Simulation summary

Compound; Case; Method; Result
silicon (100)-(2×1) surface, dimer dangling bonds each saturated by one H; reaction Si-H* + SiMe3(OEt) → Si-SiMe3* + EtOH (ligand exchange on a hydrogen-ended surface), 1.18 nm² cell; r2SCAN+rVV10; "zero-point correction to the activation barrier (from the adsorbed state) 0.04 eV; zero-point correction to the transition-state energy (relative to the separated reactants) 0.04 eV; zero-point correction to the adsorption energy before reaction 0.00 eV; zero-point correction to the reaction energy (from the separated reactants to the separated products) 0.08 eV"
single-silanol-terminated (101) surface of α-cristobalite SiO2 with a hydroxyl density of 4.9 nm⁻²; "etch step (*CH2)(*O)2SiF + HF(g) → (*CH2)(*O)SiF2 + *OH (HF breaking the Si-O back bond; CH2 in place of one of the site's O neighbours), 1.63 nm² cell"; r2SCAN+rVV10; "zero-point correction to the activation barrier (from the adsorbed state) -0.05 eV; zero-point correction to the transition-state energy (relative to the separated reactants) 0.03 eV; zero-point correction to the adsorption energy before reaction 0.08 eV; zero-point correction to the reaction energy (from the separated reactants to the product) 0.11 eV"